Simulation summary

HSE06 hybrid DFT gives CoWMo6 (space group C2/m) (remark: not the ground state) an energy of formation of 0.06 eV/atom. rev-vdW-DF2 gives Na2AgAsO4 (space group I-4) a hole mass (harmonic mean over directions) of 2.406 m_e. HSE06 hybrid DFT gives PbB2HfO6 (space group R-3) an energy of formation of -2.61 eV/atom. OFR2 gives Pd2Ni (space group I4/mmm) a density of states within about 0.2 eV of the Fermi level of 1.153 states/eV per atom, a mean Fermi velocity of 3.378 10⁵ m/s, a spin polarisation near the Fermi level of -70.54 % and a largest spin moment on one atom of 0.927 μB.